Simulation summary

optB88-vdW gives a 2D form of NbSSe (R3m) (2 layers) a DOS within ~0.2 eV of E$_{F}$ of 0.910 states/eV per atom.
LDA predicts that the (11-20) surface of VMoN2 (P-6m2) (4.2 Å film) has a WF of 4.51 eV.